Simulation summary

Calculations on the (10-10) surface of CoNi (R-3m) (5.6 Å film) with SevenNet-0 (machine-learned potential) yield a γ_surf of 2.17 J m-2.

With DFT (PBE), we obtain for the point defect Sb_Te (site 2 of 3) in Cd5HgS3Te3 (P3m1) (1 out of 9) (remark: doubtful: the moment doesn't fit the electron count, so bands are partly filled on this k-mesh) a net μ_spin per cell of 0.571 μ_B and a max. atomic spin moment ms of 0.202 μ_B.

Calculations on the (11-20) surface of MgCdTe2 (R3m) (9.3 Å film) with DFT (PBEsol) yield a computed energy gap of 2.02 eV.

With rev-vdW-DF2, we obtain for a freestanding sheet of Ge2SSe (P2_1/m) (4L) a conduction band minimum below the vacuum level of 3.86 eV.

Calculations on SeTeW (P6_3mc) with rev-vdW-DF2 yield a volume per atom of 22.9 Å³/atom.

With DFT (PBE), we obtain for copper silver sulfide (Cmcm) (remark: doubtful: it includes the strain energy of another functional's geometry) a ΔHf of -0.10 eV/atom.

With DFT (PBE), we obtain for Mg6AlB3S12 (Pm) a density of 2.322 g/cm^3, a nearest-neighbor distance averaged over all atoms of 2.095 angstrom, a lattice parameter a of 5.792 angstrom, a lattice parameter b of 10.80 angstrom, a lattice constant c of 6.749 angstrom and a lattice angle β of the conventional cell of 92.22 °.

With DFT (PBEsol), we obtain for the chromium gallium carbide MAX phase (11-20) surface (thickness t = 5.7 Å) (remark: doubtful) a nearest-neighbor distance averaged over all atoms of 2.054 angstrom, a z_max − z_min of the slab's atomic positions of 4.485 angstrom and a minimum interatomic distance of 1.850 angstrom.

With HSE06@PBE, we obtain for the hafnium zirconate (001) surface (P2_1) (thickness t = 10.5 Å) a computed energy gap of 3.68 eV.

Calculations on the (001) surface of B19 MoIr (Pmma) (14.4 Å film) with DFT (r2SCAN) yield a γ_surf of 2.58 J m-2.

With DFT (PBEsol), we obtain for the point defect As_Si in CoNiSi4 (P4/mmm) (6.25% As doping, -1% biaxial strain in the (001) plane) a mean density of states in a window of roughly ±0.4 eV centred on EF of 0.201 states/eV per atom.

With revPBE, we obtain for the As3In5Sb2 (100) surface (Imm2) (thickness t = 9.0 Å) a valence band maximum below the vacuum level of 4.68 eV.

With DFT (PBE), we obtain for lead zirconate titanate 50/50 (P4/mmm) a ΔHf of -2.37 eV/atom.

Calculations on the Co2FeSi (110) surface (Fm-3m) (thickness t = 4.0 Å) with DFT-LDA yield a WF of 4.56 eV.

With DFT (PBEsol), we obtain for the point defect Au_Cd in hexagonal cadmium(II) sulfide (1 out of 18) a lattice parameter a of 4.108 angstrom, a lattice constant c of 6.707 angstrom, an avg. dopant–NN distance (4 neighbors) of 2.454 angstrom and a relative change in mean atomic volume of -0.668 %.

Calculations on a sheet of Al2SeS (P63mc) (3 layers) with PBEsol+D3(BJ) yield a directional harmonic mean hole mass ⟨1/mh*⟩⁻¹ of 4.675 mₑ.